- cubic BeAl (Pm-3m): revPBE atomic volume 12.5 Å³ per atom
- orthorhombic PbSiGe2 (Pmm2): DFT-PBEsol atomic volume 26.0 Å³ per atom
- orthorhombic FeCoPdNi (Pmmm), biaxially strained by -1.5% in the (100) plane: CHGNet 0.3.0 (machine-learned potential) atomic volume 12.2 Å³ per atom
- orthorhombic W2CrO9 (Cmmm): DFT-r2SCAN atomic volume 14.2 Å³ per atom